C6H11NO2 (Pna21)
functional: rVV10
conduction-band effective mass: 1.91 mₑ

tetragonal Sn$_{3}$CdO$_{4}$ (I4mm)
functional: rVV10
conduction-band effective mass: 0.88 mₑ

monoclinic HfAg$_{3}$Cl$_{7}$ (Cm)
functional: r2SCAN
conduction-band effective mass: 1.11 mₑ

tetragonal AlLuH$_{4}$F$_{2}$ (I4/mmm)
functional: PBEsol
conduction-band effective mass: 0.72 mₑ

rhombohedral SiBr$_{3}$ (R$\bar{3}$), on the lattice of SiI3
functional: TASK
remark: doubtful
conduction-band effective mass: 3.65 mₑ

Rb2LiPF6 (Fm-3m)
functional: MGGAC
remark: doubtful
conduction-band effective mass: 1.42 mₑ

Ba3Hf2S7 (I4/mmm)
functional: SCAN+rVV10
conduction-band effective mass: 0.27 mₑ

monoclinic C$_{2}$I$_{4}$O$_{2}$Pt$_{2}$ (C2/c), at 4 GPa
functional: r2SCAN+D3(BJ)
conduction-band effective mass: 0.98 mₑ

HfS2 (P42/nmc)
functional: PBEsol+SOC
conduction-band effective mass: 0.44 mₑ

tetragonal MgPb$_{3}$S$_{4}$ (P4/mmm), +3% biaxial strain in the (001) plane, other dimensions held
functional: HSE06
conduction-band effective mass: 0.19 mₑ

orthorhombic AuLi$_{3}$I$_{4}$ (Amm2), on the lattice of Li3AgI4
functional: HSE06
conduction-band effective mass: 0.27 mₑ

C12H12CrO6 (R3)
functional: r2SCAN+D3(BJ)
remark: doubtful: the result may have an error that comes from the set-up or the analysis
conduction-band effective mass: 5.33 mₑ

cubic In$_{2}$Ge$_{2}$O$_{7}$ (Fd$\bar{3}$m), -1.5% biaxial strain in the (111) plane
functional: PBEsol
conduction-band effective mass: 0.20 mₑ

triclinic C$_{28}$H$_{12}$F$_{4}$N$_{4}$O$_{2}$S$_{2}$ (P$\bar{1}$), at 1 GPa
functional: rVV10
remark: doubtful: the gap is so narrow that the bands may be inverted
conduction-band effective mass: 1.55 mₑ

TlVF8 (Amm2)
functional: WC
conduction-band effective mass: 0.48 mₑ

tetragonal HfCa$_{2}$GeO$_{6}$ (I4/m)
functional: TASK
conduction-band effective mass: 0.56 mₑ

tetragonal Pb$_{4}$BeS$_{3}$Se$_{2}$ (I4/mmm)
functional: r2SCAN
conduction-band effective mass: 0.43 mₑ

H5NCl2 (Imm2), +5.4% shear strain between [010] and [001]
functional: r2SCAN+rVV10
conduction-band effective mass: 0.46 mₑ

β-Mg2P2O7 (C2/m)
functional: mBJ
conduction-band effective mass: 0.52 mₑ

tetragonal TiHfCa$_{2}$O$_{6}$ (P4/mcc)
functional: r2SCAN
remark: doubtful
conduction-band effective mass: 1.19 mₑ

monoclinic Sn$_{3}$CdMg$_{2}$O$_{6}$ (Cm), +2.25% shear strain between [100] and [010]
functional: HSE06+D3
conduction-band effective mass: 0.29 mₑ

wurtzite ZnSe (P63mc), -1.5% uniaxial strain along [11-20]
functional: r2SCAN
conduction-band effective mass: 0.13 mₑ
measured: unstrained ZnSe (F-43m): electron mass 0.16 m_e (zone-centre band edge, estimated for 0 K)

LN-type SnZnO$_{3}$, +1.5% biaxial strain in the (11-20) plane
functional: r2SCAN
conduction-band effective mass: 0.21 mₑ

orthorhombic C$_{4}$H$_{10}$N$_{2}$O$_{4}$ (Pccn), -2% biaxial strain in the (010) plane
functional: rVV10
conduction-band effective mass: 3.53 mₑ